Simulation summary

crystal & space group & system & theory & static εr & expt. \\
\hline
cubic perovskite RbMgF3 & Pm-3m & - & r²SCAN+D4 & 5.7 & - \\
wurtzite SiC & - & +3% biaxial strain in (0001), no Poisson relaxation & DFT-PBE & 10.9 & unstrained SiC (phase not stated): static permittivity 10.03 \\